compound	case	theory	remark	result
process e⁻ + NiI(NH2) → NiI⁻ + NH2 (DEA, gas phase)	-	CCSD(T)//ωB97X-D3(BJ)	not checked against measurements; a ground state's spin is unsure	thermochemical threshold energy at 0 K 1.58 eV
amorphous indium gallium zinc oxide with an atomic ratio of In:Ga:Zn = 3:1:1	O atom (bonded to 1 In and 2 Ga; 2.23 Å from the defect) at an O vacancy (charge +2; the missing O was bonded to 3 In and 1 Ga; nearest metals Ga at 2.1 Å, In at 2.5 Å, In at 2.5 Å, In at 2.7 Å and In at 3.3 Å)	HSE06 on r2SCAN geometries	such values missed their lab check; a learned potential made the glass	quadrupole coupling C_Q of ¹⁷O 6.19 MHz
Mo cluster with 2 atoms on a free-standing MoS2 single layer containing V_S at one in 16 top S sites	lowest form found, unreacted with the surface	GGA-PBEsol	the same calculation in r2SCAN+rVV10 missed its lab check; each separated part has a vacancy of its own; rests on an intact structure that is metastable against reacting with the surface; the flat form isn't level	binding energy per atom against isolated adatoms (positive if bound) 0.30 eV; energy to detach one atom as an isolated adatom 0.60 eV
β-silicon nitride	C atom occupying a N lattice site paired with a P atom occupying a Si lattice site, charge +1, Cs symmetry	HSE06 at r2SCAN's lattice	-	mean distance from P to 3 N neighbours (for the defect's P) 1.661 Å; bond length C-P (at the defect) 1.745 Å